DFT results

Formula & System & Theory & Remark & Result \\
\hline
amorphous SiO$_2$ surface with an OH density of 4.1 nm⁻² & etch step (*O)2Si(OH)2 + HF(g) + HF(g) → (*O)2SiF(OH) + HF(g) + H2O(g) (HF replacing OH, with a second HF as the proton's relay), Si site with initial Si–O bond lengths of 1.60, 1.63, 1.64 and 1.64 Å, cell area 1.45 nm² & rev-vdW-DF2//r2SCAN+rVV10 & not checked against measurements; one patch of a glass that a learned potential made; one site of one small amorphous model; the surface is metastable, as it has a lower form & combined adsorption energy of the two reactant molecules before reaction (negative = exothermic) -1.25 eV; E$_{rxn}$, isolated reactants to isolated products -0.13 eV; minimum ΔE$_{rxn}$ over the sites sampled (separated reactants → separated products) -0.27 eV; final-state energy before desorption, relative to the separated reactants -0.94 eV; energy to desorb both gaseous products 0.81 eV \\
β-Si3N4(0001) with 6.0 NH2 and 6.0 NH per nm² & etch step (*N)SiF3 + HF(g) + H2O(g) → *NH + H2O(g) + SiF4(g) (HF breaking the last Si-N back bond, with H2O as the proton's relay; once the site has reacted with 2 HF; the site also has a dative bond), 1.50 nm² cell & RPBE//r2SCAN+rVV10 & not checked against measurements; a proton is already shared or passed in the adsorbed state; the reference surface relaxed to a lower form & combined adsorption energy of the two reactant molecules before reaction (negative = exothermic) -0.43 eV \\